According to r2SCAN meta-GGA, tin substituting for aluminum at the (211) twin boundary in θ-CuAl$_{2}$ (most stable solute configuration, Γ = 1/0.74 atoms/nm²) has a d$_{min}$(Sn-Cu) at the Sn solute of 2.60 Å, a d$_{min}$(Sn-Al) at the Sn solute of 2.81 Å, a Bader charge of the Sn solute of -0.43 e and a Voronoi volume V$_{V}$ of solute Sn of 18.0 Å³.